DFT results

Pb replacing In in HfIn2SiO7 in Cm, no. 8 (1-in-6 replacement) was studied in PET-OMat-S (machine-learned potential), where its substitutional energy equals 1.9 eV.

In replacing Sn in SnSi3CGe3 in R3m, no. 160 (1-in-4 replacement) was studied in r2SCAN, where its substitutional energy equals -0.1 eV.

Within r2SCAN, Lu substituting for Mo (site 1 of 2) in MoN in P63/mmc (1 in 16) is found to have a substitutional energy of -2.2 eV.

P substituting for B in Mg2B in C2/m (1 in 18) was studied in PBEsol, where its substitutional energy equals -0.1 eV.

Within LDA, Cr replacing Mn in Ni3MnS4 in P-43m, no. 215 (1-in-4 replacement) (remark: doubtful: it includes the strain energy of another functional's geometry) is found to have a substitutional energy of -0.1 eV.

Within optB88-vdW, Ca substituting for Mg (next to 12 Cu, 1 In and 3 Mg) in Mg3Cu8In in P3m1 (1 in 9) (remark: doubtful: it includes the strain energy of another functional's geometry) is found to have a substitutional energy of -0.1 eV.

K replacing Ba in UMgBa2O6 in Fm-3m, no. 225 (1-in-8 replacement) was studied in r2SCAN+D4, where its substitutional energy equals 4.6 eV.

Within r2SCAN, Ir replacing Ta in tantalum tetratelluride in C2/c, no. 15 (1-in-6 replacement) (remark: doubtful) is found to have a substitutional energy of 2.6 eV.

Zn substituting for Ge in rutile GeO2 in P42/mnm (1 in 16) was studied in r2SCAN+rVV10 (remark: doubtful: it includes the strain energy of another functional's geometry), where its substitutional energy equals 4.9 eV.

Within PBEsol, S replacing O (site 2 of 3) in barium tungsten oxide in P21/m, no. 11 (1-in-16 replacement) is found to have a substitutional energy of 2.7 eV.

Within r2SCAN, Ni replacing Cu in Al2CuPt2FeTi2 in P-4m2, no. 115 (1-in-4 replacement) is found to have a substitutional energy of -0.4 eV.

In replacing Zn in ZnCo3Sc4 in P4/mmm, no. 123 (1-in-4 replacement) was studied in PET-OMat-S (machine-learned potential), where its substitutional energy equals 0.0 eV.

Bi replacing Sb in Pd2SbTe3 in P-3, no. 147 (1-in-6 replacement) was studied in PBEsol, where its substitutional energy equals 0.0 eV.

Zn replacing Pt (4-fold site) in AlGa2Pt4Y in R-3m, no. 166 (1-in-16 replacement) was studied in PET-OMAD-S (machine-learned potential), where its substitutional energy equals 1.4 eV.

Se substituting for Te (site 3 of 3) in Sc5SiTe5 in P-1 (1 in 15) was studied in PET-OMAD-S (machine-learned potential), where its substitutional energy equals -0.7 eV.

Lu substituting for Sc in Sc2IrNi3 in R-3m (1 in 8) was studied in r2SCAN (remark: doubtful: it includes the strain energy of another functional's geometry), where its substitutional energy equals 0.1 eV.

Within r2SCAN+SOC, Ag replacing Y in ScY3O6 in R-3, no. 148 (1-in-12 replacement) (remark: doubtful: it includes the strain energy of another functional's geometry) is found to have a substitutional energy of 10.8 eV.

Within r2SCAN, S substituting for O in Pb2OClI in C2/m (1 in 6) is found to have a substitutional energy of 1.6 eV.

Within PBEsol, Bi replacing vanadium in Cr3Si-type NiV3 (1-in-24 replacement) is found to have a substitutional energy of 1.8 eV.

Within HSE06, Ta substituting for Ti in LiNbO3-type MgTiO3 in R3c (1 in 8) (remark: doubtful: it includes the strain energy of another functional's geometry) is found to have a substitutional energy of 2.1 eV.

Within r2SCAN, Pd replacing Ni in rhombohedral trinickel carbide (1-in-24 replacement) is found to have a substitutional energy of 0.5 eV.

Within MACE-MPA-0 (machine-learned potential), Si replacing Al (next to 9 Al and 3 Cu) in Al4CuCo in P3m1, no. 156 (1-in-16 replacement) is found to have a substitutional energy of 0.4 eV.

Ta substituting for V in VAgGa in P4/nmm (1 in 8) was studied in PET-OMat-S (machine-learned potential), where its substitutional energy equals 0.5 eV.

Within r2SCAN, Sc substituting for Pb in NaAuPbTe2 in P-1 (1 in 6) is found to have a substitutional energy of -1.2 eV.